| Compound | Symmetry | Method | Volume per atom [Å3/atom] |
|---|---|---|---|
| BaTaSe₃ (barium tantalum selenide) | P2₁/c, monoclinic | r2SCAN+rVV10 | 27.5 |